compound	space group	system	functional	result
Ba2 Co1 O7 Si2	P-42_1m, tetragonal	calculated at 300 K	r2SCAN+U	phononic part of the thermal conductivity for heat flow along the crystallographic a axis 3.0 W/(m·K); κ_lat (b axis) 3.0 W/(m·K); lattice thermal conductivity κ_l in the c direction 2.6 W/(m·K)
Cd1 Cs2 O6 Se2	R-3m, rhombohedral	calculated at 300 K	DFT-r2SCAN	lattice heat conductivity 1.3 W/(m·K); phonon thermal conductivity of the isotopically pure crystal 1.3 W/(m·K); lattice thermal conductivity at a grain size of 100 nm 1.1 W/(m·K); lattice thermal diffusivity (D_lat) 0.71 mm²/s; constant-volume heat capacity 1.81 MJ/(m³ K); heat-capacity-weighted mean anharmonic linewidth relative to frequency (%) 4.7
Pt1 S4 Sn1	P2/m, monoclinic	calculated at 300 K	r2SCAN+rVV10	phononic part of the thermal conductivity for heat flow along the crystallographic a axis 36 W/(m·K); κ_lat (b axis) 42 W/(m·K); lattice thermal conductivity κ_l in the c direction 2.2 W/(m·K)
Ca1 Mg1 O7 P2	P-1, triclinic	calculated at 300 K	DFT-r2SCAN	lattice heat conductivity 2.2 W/(m·K); phonon thermal conductivity of the isotopically pure crystal 2.2 W/(m·K); lattice thermal conductivity at a grain size of 100 nm 1.9 W/(m·K); lattice thermal diffusivity (D_lat) 0.92 mm²/s; constant-volume heat capacity 2.36 MJ/(m³ K); heat-capacity-weighted mean anharmonic linewidth relative to frequency (%) 3.2
Mg1 O3 Zr1	R-3, rhombohedral	calculated at 300 K	DFT-r2SCAN	lattice heat conductivity 8.8 W/(m·K); phonon thermal conductivity of the isotopically pure crystal 8.9 W/(m·K); lattice thermal conductivity at a grain size of 100 nm 5.2 W/(m·K); lattice thermal diffusivity (D_lat) 3.2 mm²/s; constant-volume heat capacity 2.73 MJ/(m³ K); heat-capacity-weighted mean anharmonic linewidth relative to frequency (%) 1.9
ScPSe2S2	P-1	at 300 K	r2SCAN+rVV10	lattice heat conductivity 2.2 W/(m·K); phonon thermal conductivity of the isotopically pure crystal 2.2 W/(m·K); lattice thermal conductivity at a grain size of 100 nm 1.6 W/(m·K); lattice thermal diffusivity (D_lat) 1.4 mm²/s; constant-volume heat capacity 1.53 MJ/(m³ K); heat-capacity-weighted mean anharmonic linewidth relative to frequency (%) 2.0
Mg2GaTaN4	Pmn21	at 300 K	DFT-r2SCAN	lattice heat conductivity 48 W/(m·K); phonon thermal conductivity of the isotopically pure crystal 50 W/(m·K); lattice thermal conductivity at a grain size of 100 nm 16 W/(m·K); lattice thermal diffusivity (D_lat) 21 mm²/s; constant-volume heat capacity 2.34 MJ/(m³ K); heat-capacity-weighted mean anharmonic linewidth relative to frequency (%) 0.53
MgGaAlO4	P4122	at 300 K	DFT-r2SCAN	phononic part of the thermal conductivity for heat flow along the crystallographic a axis 27 W/(m·K); κ_lat (b axis) 27 W/(m·K); lattice thermal conductivity κ_l in the c direction 29 W/(m·K)
Be2 Cr1	P6_3/mmc, hexagonal	calculated at 600 K	DFT-r2SCAN	phononic part of the thermal conductivity for heat flow along the crystallographic a axis 17 W/(m·K); κ_lat (b axis) 17 W/(m·K); lattice thermal conductivity κ_l in the c direction 20 W/(m·K)
YAl2N3	Cmc21	at 600 K	DFT-r2SCAN	phononic part of the thermal conductivity for heat flow along the crystallographic a axis 7.4 W/(m·K); κ_lat (b axis) 8.3 W/(m·K); lattice thermal conductivity κ_l in the c direction 10 W/(m·K)
In1 Sn1 Te1	R-3m, rhombohedral	calculated at 600 K	r2SCAN+rVV10	lattice heat conductivity 1.9 W/(m·K); phonon thermal conductivity of the isotopically pure crystal 1.9 W/(m·K); lattice thermal conductivity at a grain size of 100 nm 1.3 W/(m·K); lattice thermal diffusivity (D_lat) 1.7 mm²/s; constant-volume heat capacity 1.15 MJ/(m³ K); heat-capacity-weighted mean anharmonic linewidth relative to frequency (%) 3.1
KPtIO6	P312	at 300 K	DFT-r2SCAN	lattice heat conductivity 8.2 W/(m·K); phonon thermal conductivity of the isotopically pure crystal 8.3 W/(m·K); lattice thermal conductivity at a grain size of 100 nm 5.5 W/(m·K); lattice thermal diffusivity (D_lat) 4.2 mm²/s; constant-volume heat capacity 1.97 MJ/(m³ K); heat-capacity-weighted mean anharmonic linewidth relative to frequency (%) 1.2
Hf1 La2 O5	C2/c, monoclinic	calculated at 300 K	DFT-r2SCAN	lattice heat conductivity 2.8 W/(m·K); phonon thermal conductivity of the isotopically pure crystal 2.8 W/(m·K); lattice thermal conductivity at a grain size of 100 nm 2.2 W/(m·K); lattice thermal diffusivity (D_lat) 1.2 mm²/s; constant-volume heat capacity 2.25 MJ/(m³ K); heat-capacity-weighted mean anharmonic linewidth relative to frequency (%) 4.1
Mo1 Nd2 O10 Se2	P-1, triclinic	calculated at 300 K	DFT-r2SCAN	lattice heat conductivity 2.6 W/(m·K); phonon thermal conductivity of the isotopically pure crystal 2.6 W/(m·K); lattice thermal conductivity at a grain size of 100 nm 1.9 W/(m·K); lattice thermal diffusivity (D_lat) 1.2 mm²/s; constant-volume heat capacity 2.17 MJ/(m³ K); heat-capacity-weighted mean anharmonic linewidth relative to frequency (%) 2.1
TaVO4	P21/c	at 600 K	r2SCAN+U	phononic part of the thermal conductivity for heat flow along the crystallographic a axis 4.4 W/(m·K); κ_lat (b axis) 5.1 W/(m·K); lattice thermal conductivity κ_l in the c direction 6.8 W/(m·K)
Cs6 Ga1 K3 Sb4	P6_3/mmc, hexagonal	calculated at 300 K	r2SCAN+rVV10	lattice heat conductivity 0.50 W/(m·K); phonon thermal conductivity of the isotopically pure crystal 0.50 W/(m·K); lattice thermal conductivity at a grain size of 100 nm 0.42 W/(m·K); lattice thermal diffusivity (D_lat) 0.51 mm²/s; constant-volume heat capacity 0.97 MJ/(m³ K); heat-capacity-weighted mean anharmonic linewidth relative to frequency (%) 3.2